[HISS] V_O near the interfaces of a Hf0.5Zr0.5O2/SiO2 bilayer on Si(001), 0.1 Å into the amorphous SiO2 from interface 1, the upper (001) face of Si against SiO2, at a site bonded to 2 Si, Fermi level at the VBM of Si, against O2 molecules (remark: one site in one model; not checked against measurements): E_form(q = 0) = 4.82 eV
[DD-PBE0] self-trapped hole center in the peroxide configuration (q = +2) in a low-density (5.24 g/cm³) a-InGaZnO4 model, on atoms within a few Å of an O site at the top of the valence band, originally bonded to Ga at 1.88 Å, Zn at 1.94 Å, In at 2.01 Å, Fermi level at the conduction band minimum, against the perfect film (remark: a learned potential made the glass; not checked against measurements, and a related check on crystals missed; one site in one model): E_form, charge state +2 = 4.77 eV